At the r2SCAN level, substitutional Si on the P site (next to 4 In) in monoclinic In4Al3P2As5 in Cm (1/6 substitution) shows a lattice constant a of 7.171 Å, a cell length b of 4.140 Å, a unit-cell parameter c of 23.98 Å, a mean distance between the dopant and its 4 nearest neighbours of 2.547 Å and a relative variation of the volume per atom of 0.277 %.
At the r2SCAN level, monoclinic ordered MgGa1.5Al0.5O4 in C2/m shows a lattice constant a of 10.04 Å, a cell length b of 5.769 Å and a unit-cell parameter c of 5.846 Å.
At the r2SCAN level, substitutional Al on the Zn site in cubic ZrAgZn2 in Fm-3m (1/16 substitution) shows a lattice constant a of 6.438 Å, a mean distance between the dopant and its 8 nearest neighbours of 2.815 Å and a relative variation of the volume per atom of 0.480 %.
At the PBEsol level, substitutional Sn on the Ga site (9-fold site) in cubic Gd4PdGa12 in Im-3m (1/24 substitution) shows a lattice constant a of 8.581 Å, a mean distance between the dopant and its 9 nearest neighbours of 2.963 Å and a relative variation of the volume per atom of 1.523 %.